When the reaction IrCl2Br(g) + e⁻ → IrCl2⁻(g) + Br(g) is calculated with B2GP-PLYP-D3(BJ)//ωB97X-D3(BJ) (remark: not checked against measurements), the minimum energy thermochemically required for the reaction at 0 K is -0.96 eV. We ran CCSD(T)//ωB97X-D3(BJ) on the gas-phase ion-pair formation e⁻ + SiH3(NEt2) → SiH3⁻ + NEt2⁺ (rearranged) + e⁻ (remark: not checked against measurements) and found that its minimum energy thermochemically required for the reaction at 0 K is 7.53 eV. When the gas-phase reaction HfCp2(OiPr)2 → HfCp2(OiPr) + OiPr is calculated with ωB97M(2)//PBE0-D3(BJ) (remark: not checked against measurements), the bond dissociation enthalpy at 298 K is 434.6 kJ/mol. We ran DFT (PBEsol) on the antipolar Pbca phase of HfO2 (in-plane lattice fixed to the polar phase's (101) plane at -1% biaxial strain, most stable orientation of this phase) (remark: not checked against measurements) and found that its ΔE relative to the polar Pca2_1 film is -20.6 meV per formula unit. When the reaction CHCHCHCHCHO* + O* → CHCHCHCCHO* + OH* on Cu(111) is calculated with optB88-vdW//rev-vdW-DF2 (remark: the same calculation in rev-vdW-DF2 missed its lab check), the transition-state energy relative to the separately adsorbed reactants is 0.91 eV. When a substitutional chromium dopant (Cr_Au) in gold (Fm-3m) is calculated with DFT (r2SCAN), the defect relaxation volume (216-site supercell) is -2.0 Å3, the d_min(defect–Au) is 2.88 Å, the QTAIM charge of the Cr defect atom is 1.03 e and the μ_Cr of the defect atom (local, > 0 if aligned with the cell moment) is 3.83 μB. When an N atom (bonded to H and 2 C, and to Si of the surface) of intact adsorbed HNEt2 on (111)-oriented CoSi2 with a bare surface ending in the atomic planes Si, Co, Si (adsorption density 0.91 nm⁻²) is calculated with r²SCAN+rVV10, the length of the N–H bond is 1.02 Å, the d_min(N–C) is 1.50 Å, the distance from N to its farthest bonded C neighbor is 1.51 Å, the length of the N-Si bond to the substrate is 1.97 Å and the z coordinate relative to the highest non-hydrogen atom of the slab without adsorbate is 1.9 Å. When substitutional osmium on the silicon site (Os_Si) in 4H-carborundum (at the h site of Si, total magnetic moment 0 μ_B for q = 0 and 1 μ_B for q = -1) is calculated with DD-r²SCAN (remark: such values missed their lab check), the emission FWHM at 0 K for hole capture in charge state -1 is 0.38 eV. We ran ωB97X-D3(BJ) on the reactant complex of the gas-phase reaction MoH2Cp2 + Si(OH)(OSiH3)3 → MoH(OSi(OSiH3)3)Cp2 + H2 (singlet; second reactant: a molecular model of a lone silanol; surface modeled: silica) and found that its hydrogen–hydrogen distance for the bond formed by the reaction is 1.85 Å and its bond order (Mayer) of the H-H bond created by the reaction is 0.03. We ran r²SCAN+rVV10 with HSE06 band edges on Pb on W's site in 2H-WS2 (P63/mmc) (remark: spin-orbit coupling matters here, and is left out) and found that its (2-/-) level relative to the valence band maximum is 1.04 eV and its (2-/-) level's depth below the conduction band minimum is 0.54 eV. When the etch step (*N)SiF3 + HF(g) + NH3(g) → *NH + NH3(g) + SiF4(g) (HF breaking the last Si-N back bond, with NH3 as the proton's relay; once the site has reacted with 2 HF) on β-Si3N4(0001) (OH: 6.0 nm⁻², NH: 6.0 nm⁻²) (1.50 nm² surface cell) is calculated with HSE06-D3(BJ)//r²SCAN+rVV10 (remark: r2SCAN+rVV10 missed its lab check on barriers; a lower adsorbed state, with the proton already passed, may exist; a proton is already shared or passed in the adsorbed state; the surface is metastable, as it has a lower form), the forward barrier from the adsorbed state is 1.37 eV. We ran PBE0-D3(BJ)//ωB97X-D3(BJ) on the gas-phase dissociative ionization e⁻ + Ru(allyl)I → Ru(allyl)⁺ + I + 2 e⁻ (remark: not checked against measurements) and found that its minimum energy thermochemically required for the reaction at 0 K is 9.60 eV. When Al_Ga substitutional defect at the 180° DW on (21-30) in wz-GaN (kinked IDB*, kink spacing 2½ cells, migrating by kink motion, charge state 0, one defect per 87 Å² of wall) is calculated with r²SCAN on r²SCAN+rVV10 geometries (remark: not checked against measurements), the barrier to the wall stepping through the defect in the more favorable direction is 1.271 eV, the domain-wall step barrier through the defect, harder direction is 1.272 eV, the E_a for domain-wall motion past the defect (overall, easy direction) is 1.271 eV, the overall barrier to wall passage through the defect, higher-barrier direction is 1.272 eV and the intrinsic domain-wall motion barrier (no defect) for the same wall area is 1.135 eV. We ran transition-state theory on ωB97M-V//PBE0-D3(BJ) on the gas-phase reaction TaEt5 + HF → TaEt4F + C2H6 (remark: not checked against measurements; the reactants first form a complex; the barrier from the reactants' complex may be much higher) and found that its log10 of the pseudo-first-order rate constant in s⁻¹ at 100 Pa of co-reactant and 200 °C is 3.2, its log10 of the pseudo-first-order rate constant in s⁻¹ at 100 Pa of co-reactant and 300 °C is 3.0 and its log10 of the pseudo-first-order rate constant in s⁻¹ at 100 Pa of co-reactant and 400 °C is 2.9. When gaseous TeH(tBu) (name: (tert-butyl)hydridotellurium) is calculated with ωB97M-V without VV10//ωB97X-D3(BJ), the μ is 1.49 D. We ran r²SCAN+rVV10 on a wurtzite Zn0.67Mg0.33O(0001) film sandwiched between Ti-terminated TiN(111) electrodes under short-circuit conditions (8 cation planes thick, ordered alloy with zigzag chains of the rarer cation, rock-salt TiN strained to fit the film, single domain, at the interface that the polarization points toward) (remark: not checked against measurements; the electrode is strained by up to 6.1%; an interface reacted; the film reconstructed here) and found that its area-normalised count of contacts from film zinc to electrode titanium is 11.0 per nm², its minimum distance between Zn in the film and Ti in the electrode is 3.02 Å and its mean contact distance between the film's zinc and the electrode's titanium atoms is 3.03 Å. When a surface Mo atom (bonded to 10 Mo, and to Si of the adsorbate; 0.1 Å below the adsorbate-free surface's top heavy atom) beside reacted Si2Cl6 (split into 2 × ClSi (on Mo) and 4 × Cl (on Mo)) on clean Mo(110) surface (adsorption density 0.89 nm⁻²) is calculated with r²SCAN ΔSCF on r²SCAN+rVV10 geometries (remark: its lab check passed, but had no case like this; other products may be lower), the binding energy of the Mo 3d5/2 photoemission line (zero at the Fermi level, calibrated using one measured line) is 227.59 eV, the Mo 3d5/2 binding energy shift relative to the substrate peak is -0.31 eV, the initial-state contribution to the substrate-referenced molybdenum 3d5/2 binding-energy shift is -0.28 eV and the relaxation contribution to the Mo 3d5/2 chemical shift with respect to the substrate peak is -0.03 eV. When free-standing defect-free graphene with one W adatom, at 2% biaxial tensile strain (in its adsorbed configuration) is calculated with r²SCAN+rVV10, the QTAIM charge of W is 0.40 e, the Hirshfeld atomic spin moment, W is 4.98 μB, the total magnetic moment is 6 μB and the shortest W-C distance is 2.38 Å. When the second transition state in the aqueous cleavage of the Si-H bond of Si(SiH3)(CH3)(OH)-H (a cluster model of silicon with carbon) by OH⁻ (3 further explicit waters, etchant at 1 mol/L, associative path; at this point: Si-H breaks and 2 H transfers) is calculated with B3LYP-D4/C-PCM, the Si-H bond distance (bond to the leaving group) is 2.302 Å and the imag. freq. (abs. value) is 273 cm⁻¹. When an O atom (neighbours Zn at 1.97 Å (which has 4 O), Zn at 1.98 Å (4 O), In at 2.14 Å (5 O), In at 2.22 Å (5 O); 2.64 Å from the defect) at interstitial H (charge 0; as H on metal; nearest metals Zn at 1.7 Å, In at 2.4 Å, Zn at 3.0 Å, In at 3.2 Å and Zn at 3.2 Å) in In-Ga-Zn oxide (amorphous, 4:2:3 metal atomic ratio) is calculated with DFT (r2SCAN) (remark: a learned potential made the glass; the structure isn't a minimum in HSE06; this form is never the stable one in HSE06), the site-projected s spin magnetisation (PAW sphere) is 0.003 electrons and the n_p↑ − n_p↓ within the atomic PAW sphere is 0.063 electrons. We ran HSE06-D3(BJ)//r²SCAN+rVV10 with a CCSD(T) cluster correction on the etch step (*Si)Si(OH)3 + H2O(g) + NH3(g) → *SiH + NH3(g) + Si(OH)4(g) (H2O breaking the last Si-Si back bond, with NH3 as the proton's relay; once the site has reacted with 2 H2O) on Si(111):H (1 H per top Si) (1.15 nm² surface cell) (remark: not checked against measurements) and found that its coadsorption energy E_coads of both reactant molecules (negative = bound) is -0.93 eV. When an isolated system of one neutral fluorine atom and one neutral silicon atom (lowest electronic state found, relative to the separated-atom limit) is calculated with scalar-relativistic LDA (remark: not checked against measurements), the interaction energy ΔE_int at 1.4 Å is -6.281 eV. We ran ωB97M-V//PBE0-D3(BJ) on the gas-phase reaction Al(N(CH3)2)2(Me-amd) → Al(CH3NC(CH2)NCH3)(N(CH3)2) + HN(CH3)2 (Me-amd: N,N'-dimethylacetamidinate) (remark: this method missed its lab check on main-group barriers; the saddle lies below the separated products) and found that its ΔH‡_298 (single step) is 171.3 kJ/mol. We ran transition-state theory on PBE0-D3(BJ) on r²SCAN+rVV10 geometries on one CO2 molecule in reduced-density amorphous SiO2 (remark: not checked against measurements; the glass is a bond-switching model; may hold only below about 10^4 Pa; uncertain by an order of magnitude or more; a real film may be far more permeable; in some cells what the saddle joins is unconfirmed, or a lower path may be missing, or the top is approximate, as no saddle converged, or one of the path's saddles is unconfirmed, so the barrier may be too low) and found that its log10 of the permeability coefficient in mol/(m·s·Pa) at infinite dilution and 25 °C, median over 5 simulation cells is -12.2. When an O atom (bonded to 1 In and 2 Ga; 3.11 Å from the defect) at an O vacancy holding one H (charge -1; as H on metal; the missing O was bonded to 1 In and 2 Ga; nearest metals Ga at 1.7 Å, In at 1.8 Å, Ga at 2.3 Å, Ga at 3.2 Å and Ga at 3.3 Å) in In-Ga-Zn oxide (amorphous, 1:4:1 metal atomic ratio) is calculated with DFT (r2SCAN) (remark: such values missed their lab check; a learned potential made the glass; metals trap two of the electrons, and in HSE06 such forms are almost never as stable as charge +1), the electric quadrupole coupling constant C_Q of the O-17 nucleus is 3.96 MHz and the asymmetry η_Q of the quadrupole coupling tensor is 0.15. We ran rev-vdW-DF2 on BuSH adsorbed on TiN(111), with a full layer of O in the places of the next N, and H on one O in three (1.08 intact molecules per nm²) (remark: not checked against measurements; an idealized termination) and found that its adsorption energy, defined as E(adsorbate/surface) − E(surface) − E(free adsorbate) is -0.79 eV. We ran r²SCAN+rVV10 on zirconium substituted on the hafnium site at the 180° domain wall on (010) in ferroelectric Pca2_1 HfO2 (with the tetragonal pattern kept and the polar layers in register, at -1% biaxial strain across the polar axis, charge 0, defect at (0, 0, 0) of the non-polar parent's cell, one defect per 53 Å² of wall) (remark: not checked against measurements) and found that its E_bind (defect–wall, positive when attractive) is 0.035 eV and its absolute value of the defect energy difference between the two domains is 0.000 eV. We ran r²SCAN + SOC on Mg3Ir (P6_3cm) (geometry optimized at the r²SCAN level) and found that its areal ballistic conductance for transport normal to the (0001) plane is 0.378 ×10¹⁵ S/m², its areal ballistic conductance for transport normal to the (10-10) plane is 0.392 ×10¹⁵ S/m², its areal ballistic conductance for transport normal to the (11-20) plane is 0.394 ×10¹⁵ S/m² and its areal ballistic conductance for transport normal to the (10-11) plane is 0.423 ×10¹⁵ S/m². When antimony-doped P6₃mc ZnO with 1.39% substitution on the zinc sublattice (5.9×10²⁰ dopant atoms/cm³) (neutral impurities periodically arranged on sites of 3m symmetry, undoped crystal's r2SCAN cell dimensions, no spin-orbit interaction) is calculated with TASK on r²SCAN geometries (remark: not checked against measurements; another form is close in energy, and other methods may prefer it), the ΔE on doping of the lowest split VBM level is -0.280 eV, the spectral weight of the lowest VBM-derived level is 13 %, the ΔE on doping of the 2nd-lowest split VBM level is 0.037 eV and the share of the valence-band-edge spectral weight in the second-lowest split level is 82 %. When an isolated system of one neutral titanium atom and one neutral bismuth atom (lowest electronic state found, relative to the separated-atom limit) is calculated with scalar-relativistic CCSD(T) (remark: not checked against measurements), the interaction energy ΔE_int at 0.45 Å is 3328.4 eV, the interaction energy ΔE_int at 0.5 Å is 2432.0 eV, the interaction energy ΔE_int at 0.6 Å is 1360.9 eV, the interaction energy ΔE_int at 0.7 Å is 786.4 eV, the interaction energy ΔE_int at 0.8 Å is 478.1 eV and the interaction energy ΔE_int at 0.9 Å is 304.9 eV. We ran LAK on r²SCAN geometries on an O atom (bonded to 1 Ga and 2 Zn; 3.05 Å from the defect) at an O vacancy holding one H (charge +1; as H on metal; the missing O was bonded to 2 In and 2 Zn; nearest metals Zn at 1.9 Å, In at 2.1 Å, In at 2.5 Å, Zn at 3.0 Å and Ga at 3.4 Å) in amorphous In-Ga-Zn oxide (In:Ga:Zn = 1:1:2) (remark: such values missed their lab check; a learned potential made the glass) and found that its electric quadrupole coupling constant C_Q of the O-17 nucleus is 4.81 MHz. We ran transition-state theory on ωB97M-V//r²SCAN+rVV10 on the reaction O-H* + Ru(chd)(CO)3 → O-Ru(CO)3(chd·H)* (Ru(chd)(CO)3 = tricarbonyl(1,3-cyclohexadiene)ruthenium) on monoclinic ZrO2(-111), hydroxylated (4.5 bridging OH per nm²) (in-plane cell area 1.33 nm², pressure of the gas 10 Pa) (remark: r2SCAN+rVV10 missed its lab check on sticking probabilities; a lower path may exist; the product can fall back, so it assumes a further step that takes 1 s; with estimated vibrations) and found that its log10 of the net turnover frequency in s⁻¹ at 150 °C, neglecting competing reactions is -19.0, its log10 of the net turnover frequency in s⁻¹ at 250 °C, neglecting competing reactions is -16.0, its log10 of the net turnover frequency in s⁻¹ at 350 °C, neglecting competing reactions is -14.7 and its log10 of the net turnover frequency in s⁻¹ at 450 °C, neglecting competing reactions is -14.9.